formula & space group & case & method & remark & result \\
\hline
monoclinic ZrO2 & P21/c, monoclinic & Vac_O-F_O pair, net charge +1, at one O lattice position having 4 Zr atoms 2.15 to 2.27 Å away and another having 3 Zr atoms 2.05 to 2.16 Å away & r2SCAN meta-GGA & such values missed their lab check & initial-state O 1s ΔBE referenced to the defect-free host (1 atom, distance to defect center 2.4 Å, algebraic minimum over 2 nonequivalent sites at that distance) 0.23 eV; initial-state ΔEB(O 1s) w.r.t. perfect crystal (one atom at r = 2.4 Å from defect center, higher-valued of 2 site types at this r) 0.30 eV; initial-state shift in O 1s core-electron binding energy (ΔCEBE) from its perfect-crystal value, for a single atom 2.5 Å from the defect center 0.25 eV; initial-state shift in O 1s core-electron binding energy (ΔCEBE) from its perfect-crystal value, for a single atom 3.0 Å from the defect center 0.44 eV; initial-state shift in O 1s core-electron binding energy (ΔCEBE) from its perfect-crystal value, for a single atom 3.2 Å from the defect center 0.21 eV; initial-state shift in O 1s core-electron binding energy (ΔCEBE) from its perfect-crystal value, for a single atom 3.4 Å from the defect center 0.21 eV \\
corundum (Al2O3) & - & F_O center, charge state -1 & r2SCAN meta-GGA & such values missed their lab check & initial-state O 1s ΔBE referenced to the defect-free host (1 atom, distance to defect center 2.8 Å, algebraic minimum over 2 nonequivalent sites at that distance) -0.24 eV; initial-state ΔEB(O 1s) w.r.t. perfect crystal (one atom at r = 2.8 Å from defect center, higher-valued of 2 site types at this r) -0.16 eV; initial-state shift in O 1s core-electron binding energy (ΔCEBE) from its perfect-crystal value, for a single atom 3.2 Å from the defect center -0.77 eV; initial-state shift in O 1s core-electron binding energy (ΔCEBE) from its perfect-crystal value, for a single atom 3.8 Å from the defect center -1.00 eV \\
α-quartz SiO2 & P3221, trigonal & Mg_Si-As_Si pair, charge state -1 & r2SCAN meta-GGA & such values missed their lab check & initial-state shift in O 1s core-electron binding energy (ΔCEBE) from its perfect-crystal value, for a single atom 0.8 Å from the defect center -0.67 eV; initial-state shift in O 1s core-electron binding energy (ΔCEBE) from its perfect-crystal value, for a single atom 2.3 Å from the defect center -3.11 eV; initial-state shift in O 1s core-electron binding energy (ΔCEBE) from its perfect-crystal value, for a single atom 2.4 Å from the defect center 0.55 eV; initial-state O 1s ΔBE referenced to the defect-free host (1 atom, distance to defect center 2.8 Å, algebraic minimum over 2 nonequivalent sites at that distance) -3.22 eV; initial-state ΔEB(O 1s) w.r.t. perfect crystal (one atom at r = 2.8 Å from defect center, higher-valued of 2 site types at this r) 0.61 eV; initial-state O 1s ΔBE referenced to the defect-free host (1 atom, distance to defect center 3.0 Å, algebraic minimum over 2 nonequivalent sites at that distance) -3.19 eV \\
monoclinic HfO2 & - & O_i-Zr_Hf pair, charge state -2 & r2SCAN meta-GGA & such values missed their lab check & initial-state shift in O 1s core-electron binding energy (ΔCEBE) from its perfect-crystal value, for a single atom 3.6 Å from the defect center -0.61 eV \\
anatase TiO2 & - & Vac_Ti center, charge state -4 & r2SCAN meta-GGA & such values missed their lab check & mean initial-state O 1s binding energy shift of 4 atoms at 2.0 Å from the defect centre, relative to the pristine crystal -0.61 eV; mean initial-state O 1s binding energy shift of 2 atoms at 2.3 Å from the defect centre, relative to the pristine crystal -0.82 eV; mean initial-state O 1s binding energy shift of 2 atoms at 3.9 Å from the defect centre, relative to the pristine crystal -0.30 eV \\
InGaZnO4 & P2/m, monoclinic & F_i-F_i pair, defect of net charge 0 at the O position 1.89–1.90 Å from 2 Ga atoms and 1.99–2.34 Å from 2 Zn atoms, row-wise Ga/Zn order & r2SCAN meta-GGA & such values missed their lab check & initial-state shift in O 1s core-electron binding energy (ΔCEBE) from its perfect-crystal value, for a single atom 1.6 Å from the defect center 1.61 eV; initial-state shift in O 1s core-electron binding energy (ΔCEBE) from its perfect-crystal value, for a single atom 2.6 Å from the defect center -0.01 eV; initial-state shift in O 1s core-electron binding energy (ΔCEBE) from its perfect-crystal value, for a single atom 2.9 Å from the defect center 1.80 eV; initial-state shift in O 1s core-electron binding energy (ΔCEBE) from its perfect-crystal value, for a single atom 3.0 Å from the defect center 0.18 eV; initial-state O 1s ΔBE referenced to the defect-free host (1 atom, distance to defect center 3.1 Å, algebraic minimum over 2 nonequivalent sites at that distance) -0.13 eV; initial-state ΔEB(O 1s) w.r.t. perfect crystal (one atom at r = 3.1 Å from defect center, higher-valued of 2 site types at this r) 0.07 eV \\
argutite (GeO2) & - & Ga_Ge center, charge state -1 & r2SCAN meta-GGA & such values missed their lab check & mean initial-state O 1s binding energy shift of 4 atoms at 1.9 Å from the defect centre, relative to the pristine crystal -0.85 eV; mean initial-state O 1s binding energy shift of 2 atoms at 2.0 Å from the defect centre, relative to the pristine crystal -0.72 eV; mean initial-state Ge 2p binding energy shift of 2 atoms at 2.9 Å from the defect centre, relative to the pristine crystal -0.47 eV; mean initial-state O 1s binding energy shift of 4 atoms at 3.3 Å from the defect centre, relative to the pristine crystal -0.28 eV; mean initial-state Ge 2p binding energy shift of 3 atoms at 3.4 Å from the defect centre, relative to the pristine crystal -0.34 eV \\
ordered Hf0.5Zr0.5O2 & Pc, monoclinic & F_O-Al_Zr pair, 0 charge state, polar o-phase, Hf and Zr ordered on alternate (001) planes, O site with O–Zr = 2.04–2.16 Å (×2) and O–Hf = 2.13 Å (×1) & r2SCAN meta-GGA & such values missed their lab check & initial-state ΔEB(O 1s) w.r.t. perfect crystal (one atom at r = 2.9 Å from defect center, higher-valued of 2 site types at this r) 0.06 eV; initial-state shift in O 1s core-electron binding energy (ΔCEBE) from its perfect-crystal value, for a single atom 3.2 Å from the defect center 0.02 eV; initial-state shift in O 1s core-electron binding energy (ΔCEBE) from its perfect-crystal value, for a single atom 3.3 Å from the defect center 0.04 eV; initial-state shift in O 1s core-electron binding energy (ΔCEBE) from its perfect-crystal value, for a single atom 3.4 Å from the defect center 0.10 eV; initial-state shift in O 1s core-electron binding energy (ΔCEBE) from its perfect-crystal value, for a single atom 3.6 Å from the defect center 0.21 eV; initial-state shift in O 1s core-electron binding energy (ΔCEBE) from its perfect-crystal value, for a single atom 3.7 Å from the defect center 0.01 eV \\
bixbyite In2O3 & - & Te_O center, charge state +2 & r2SCAN meta-GGA & such values missed their lab check & initial-state shift in O 1s core-electron binding energy (ΔCEBE) from its perfect-crystal value, for a single atom 2.0 Å from the defect center 2.01 eV; initial-state shift in O 1s core-electron binding energy (ΔCEBE) from its perfect-crystal value, for a single atom 3.1 Å from the defect center 0.61 eV; initial-state O 1s ΔBE referenced to the defect-free host (1 atom, distance to defect center 3.2 Å, algebraic minimum over 2 nonequivalent sites at that distance) 0.59 eV; initial-state ΔEB(O 1s) w.r.t. perfect crystal (one atom at r = 3.2 Å from defect center, higher-valued of 2 site types at this r) 0.72 eV; initial-state O 1s core-level binding energy shift relative to pristine bulk for an atom 3.3 Å from the defect center (3rd highest value among 3 inequivalent site types at that distance) 0.67 eV; initial-state O 1s core-level shift (ΔBE) from pristine bulk for one atom in the shell 3.3 Å from the defect center, ranked 2nd of the shell's 3 site classes by decreasing value 1.02 eV \\
monoclinic Ga2O3 & - & O_i-Si_Ga pair, +1 charge state, on the gallium site coordinated by 4 O at 1.84 to 1.87 Å and the oxygen site coordinated by 3 Ga at 1.84 to 1.94 Å & r2SCAN meta-GGA & such values missed their lab check & initial-state shift in O 1s core-electron binding energy (ΔCEBE) from its perfect-crystal value, for a single atom 0.8 Å from the defect center 2.03 eV; initial-state shift in O 1s core-electron binding energy (ΔCEBE) from its perfect-crystal value, for a single atom 1.7 Å from the defect center 2.25 eV; initial-state shift in O 1s core-electron binding energy (ΔCEBE) from its perfect-crystal value, for a single atom 1.9 Å from the defect center 0.65 eV; mean initial-state O 1s binding energy shift of 2 atoms at 2.1 Å from the defect centre, relative to the pristine crystal 1.08 eV; mean initial-state O 1s binding energy shift of 2 atoms at 2.9 Å from the defect centre, relative to the pristine crystal 0.16 eV; initial-state shift in O 1s core-electron binding energy (ΔCEBE) from its perfect-crystal value, for a single atom 3.8 Å from the defect center 0.31 eV \\
rutile SnO2 & P42/mnm, tetragonal & Sb_Sn-Al_Sn pair, charge state 0 & r2SCAN meta-GGA & such values missed their lab check & mean initial-state O 1s binding energy shift of 2 atoms at 1.2 Å from the defect centre, relative to the pristine crystal 0.06 eV; mean initial-state O 1s binding energy shift of 2 atoms at 2.5 Å from the defect centre, relative to the pristine crystal -0.44 eV; mean initial-state O 1s binding energy shift of 2 atoms at 2.6 Å from the defect centre, relative to the pristine crystal 0.46 eV; mean initial-state O 1s binding energy shift of 2 atoms at 3.3 Å from the defect centre, relative to the pristine crystal -0.52 eV; mean initial-state O 1s binding energy shift of 2 atoms at 3.4 Å from the defect centre, relative to the pristine crystal 0.42 eV; mean initial-state O 1s binding energy shift of 2 atoms at 4.0 Å from the defect centre, relative to the pristine crystal 0.02 eV \\